Computed values

HfGeSi2O8 [I-4m2]; HSE; calculated VBM–CBM gap 3.29 eV
ZrTiSi<sub>4</sub> [#38], -1.2% (001) biaxial strain; GGA-PBEsol; mean density of states in a window of roughly ±0.2 eV centred on E<sub>F</sub> 0.223 states/eV per atom; E<sub>strain</sub> 4.529 meV per atom; average of the two in-plane principal stresses (tension taken as positive) -4.000 GPa
MgCd<sub>3</sub>Cu<sub>2</sub>O<sub>6</sub> [#156], -0.8% (0001) biaxial strain; PET-OMat-S (machine-learned potential); E<sub>strain</sub> 0.720 meV per atom; average of the two in-plane principal stresses (tension taken as positive) -1.037 GPa
PtCo<sub>2</sub>NiB<sub>2</sub> [#8], constrained to the MnCo<sub>2</sub>NiB<sub>2</sub> lattice; GGA-PBEsol; mean NN distance 2.080 Å; ⟨d<sub>NN</sub>⟩ (Pt site, 15-fold coordination) 2.453 Å
Hf<sub>3</sub>Nb<sub>3</sub>C<sub>4</sub> [#156], under 5 GPa pressure; r²SCAN; a 3.202 Å; unit-cell edge length c 15.62 Å; calculated density 10.32 g/cm^3; mean NN distance 2.191 Å
Sn<sub>3</sub>S<sub>4</sub>Se<sub>2</sub>, nanosheet, +0.75% in-plane uniaxial strain perpendicular to the shortest lattice vector; GGA-PBEsol; ionization potential (IP) 6.15 eV
GeMoS<sub>3</sub> [#11]; GGA-PBEsol; mean density of states in a window of roughly ±0.2 eV centred on E<sub>F</sub> 0.158 states/eV per atom
ScInN2 [P4/mmm]; MACE-MPA-0 (machine-learned potential); volume 12.3 A^3/atom